1. AlBP2 in Pmn2_1: RPA@r2SCAN ΔE_f -0.41 eV/atom
2. ordered Cd0.25Hg0.75Se0.25Te0.75 in R3m: r2SCAN+SOC (remark: doubtful: it includes the strain energy of another functional's geometry) ΔE_f -0.32 eV/atom
3. Nb2Se5 in C2/m: DFT-PBEsol ΔE_f -0.37 eV/atom
4. ScPO4 in Cmmm: DFT (LDA) ΔE_f -2.81 eV/atom
5. GaSeCl in P2_1/m: SCAN (remark: doubtful: it includes the strain energy of another functional's geometry) ΔE_f -0.94 eV/atom
6. Ti4AlGeN2 in P-6m2: DFT (LDA) ΔE_f -1.44 eV/atom
7. Sr2CuO2F in R-3m: DFT-PBEsol ΔE_f -2.46 eV/atom
8. Hg3BiClI2 in Pm: DFT-r2SCAN ΔE_f -0.38 eV/atom
9. ordered Hf0.75Ti0.25RhAs in P-43m: AM05 ΔE_f -0.94 eV/atom
10. CaPdAuZn in R3m: DFT-PBEsol ΔE_f -0.56 eV/atom
11. CsNbBr6 in R-3m: DFT-HSE06 ΔE_f -1.31 eV/atom
12. W3Ag in Immm: DFT-PBEsol ΔE_f 0.54 eV/atom
13. MoPd3 in Pmm2: DFT-HSE06 (remark: doubtful: it includes the strain energy of another functional's geometry) ΔE_f -0.01 eV/atom
14. TiNiSn in P6_3/mmc: DFT-HSE06 (remark: doubtful: it includes the strain energy of another functional's geometry) ΔE_f -0.43 eV/atom
15. CdIn2SiP4 in I-42m: DFT-PBEsol ΔE_f -0.21 eV/atom
16. ordered Cd0.25Zn0.75S0.5Se0.5 in Amm2: DFT-PBEsol ΔE_f -0.68 eV/atom